Compound & Symmetry & System & Method & Remark & Midgap formation energy [eV] \\
\hline
monoclinic NbCuO3 & C2/m & copper-on-niobium antisite defect, Wyckoff position 4h (0, 0.2, 0.5), at the chemical potential limit most favourable to the defect & r2SCAN with HSE06 band edges & - & 1.18 \\
orthorhombic VGaO4 & Cmcm & silicon on the vanadium site, under the most favorable growth conditions for the defect & r2SCAN with HSE06 band edges & - & 1.55 \\
MgHgO2 & R-3m & Hg on Mg's site, in equilibrium with the phases into which the crystal would decompose & r2SCAN with HSE06 band edges & - & 0.81 \\
M-YTaO4 & C2/c & interstitial Ta, in the growth that favours it most & r2SCAN with HSE06 band edges & further charges may be stable & 1.24 \\
Pb3ZrTi2O9 & Cm & Ti on Zr's site, in the growth that favours it most & r2SCAN with HSE06 band edges & Its formation energy is below zero at every Fermi level, so either the crystal takes up this defect in bulk, or a competing phase that would limit it isn't listed & -0.19 \\
monoclinic V3IrO9 & C2/c & silicon on the vanadium site, 8f position, fractional coordinates 0.12, 0.1, 0.18, synthesis conditions most favouring the defect & r2SCAN with HSE06 band edges & further charges may be stable & 1.29 \\
orthorhombic W3Sc2O12 & - & niobium on the tungsten site, Wyckoff 8d, x = 0.14, y = 0.4, z = 0.38, optimal growth conditions for forming this defect & r2SCAN with HSE06 band edges & - & 1.47 \\
Ag2VO2(AsO4) & P-1 & F on O's site, site 2i at 0.17 1.0 0.26, in the growth that favours it most & r2SCAN with HSE06 band edges & - & 0.74 \\
Y6MoO12 & R-3 & Nb on Mo's site, in the growth that favours it most & r2SCAN with HSE06 band edges & - & 0.17 \\
h-BN & P63/mmc & Ba on B's site, in the growth that favours it most & r2SCAN+rVV10 with HSE06 band edges & - & 6.06 \\
rutile SnO2 & P4_2/mnm & zinc in an interstitial position, under the most favorable growth conditions for the defect & r2SCAN with HSE06 band edges & further charges may be stable & -0.58 \\
Mg2V2O7 & P-1 & Mg on V's site, site 2i at 0.36 0.29 0.86, in the growth that favours it most & r2SCAN with HSE06 band edges & - & 5.25 \\
spinel Sn3N4 & Fd-3m & sulfur on the nitrogen site, Δμ from equilibrium with the host's decomposition products & r2SCAN with HSE06 band edges & further charges may be stable & 0.62 \\
monoclinic Ba3Bi2P4O16 & C2/c & barium-on-bismuth antisite defect, under the most favorable growth conditions for the defect & r2SCAN with HSE06 band edges & further charges may be stable & 0.06 \\
orthorhombic Ga6Ba2O11 & Pnnm & tin on the gallium site, Wyckoff 2c, x = 0, y = 0.5, z = 0, in the chemical potential limit that most favors the defect & r2SCAN with HSE06 band edges & further charges may be stable & -0.69 \\
monoclinic Cd2K3SbO6 & C2/m & antimony-on-cadmium antisite defect, under the most favorable growth conditions for the defect & r2SCAN with HSE06 band edges & further charges may be stable & -0.04 \\
tetragonal NbO5As & P4/n & nickel on the niobium site, under the most favorable growth conditions for the defect & r2SCAN with HSE06 band edges & further charges may be stable & 4.02 \\
monoclinic BiSb3O9 & P2_1/m & gadolinium on the bismuth site, Δμ from equilibrium with the host's decomposition products & r2SCAN with HSE06 band edges & - & 0.09 \\
Na2Ga2GeO6 & C2/m & Sm on Na's site, in the growth that favours it most & r2SCAN with HSE06 band edges & further charges may be stable & 0.88 \\
calcite-type InBO3 & R-3c & interstitial boron, under the most favorable growth conditions for the defect & r2SCAN with HSE06 band edges & further charges may be stable & 2.55 \\
orthorhombic WBi2O6 & Pca2_1 & tin on the bismuth site, Wyckoff 4a (0.02, 0.08, 0), at the chemical potential limit that most favors the defect & r2SCAN with HSE06 band edges & - & 0.48 \\
Ruddlesden-Popper TiSr2O4 & - & interstitial strontium, under the most favorable growth conditions for the defect & r2SCAN with HSE06 band edges & further charges may be stable & 0.39 \\
rhombohedral WIn6O12 & R-3 & chlorine on the oxygen site, 18f position, fractional coordinates 0.02, 0.18, 0.88, synthesis conditions most favouring the defect & r2SCAN with HSE06 band edges & further charges may be stable & 0.42 \\
alumotantite (TaAlO4) & - & aluminum-on-tantalum antisite defect, under the most favorable growth conditions for the defect & r2SCAN with HSE06 band edges & further charges may be stable & 1.36 \\
cubic Sc2O3 & Ia-3 & Mn on Sc's site, site 24d at 0.29 0 0.25, in the growth that favours it most & r2SCAN with HSE06 band edges & - & 0.53 \\
cubic Ga5Sc3O12 & Ia-3d & manganese on the scandium site, under the most favorable growth conditions for the defect & r2SCAN with HSE06 band edges & further charges may be stable & 0.95 \\
rhombohedral GaInZnO4 & R3m & gadolinium on the gallium site, under the most favorable growth conditions for the defect & r2SCAN with HSE06 band edges & - & 1.43 \\
Y6SeO12 & R-3 & Hf on Y's site, in equilibrium with the phases into which the crystal would decompose & r2SCAN with HSE06 band edges & further charges may be stable & 0.58 \\
triclinic Hg2P2O7·2H2O & P-1 & magnesium on the mercury site, 2i site, fractional coordinates 0.19, 0.23, 0.02, in equilibrium with the competing phases the host would decompose into & r2SCAN with HSE06 band edges & - & 0.68 \\
Sb2O3 & Pccn & Sn on Sb's site, in the growth that favours it most & r2SCAN with HSE06 band edges & - & 0.84 \\
rhombohedral MgB9N & R-3m & oxygen on the nitrogen site, under the most favorable growth conditions for the defect & r2SCAN with HSE06 band edges & further charges may be stable & 0.49 \\
BaTiF6 & R-3m & Al on Ti's site, in the growth that favours it most & r2SCAN with HSE06 band edges & further charges may be stable & 0.09 \\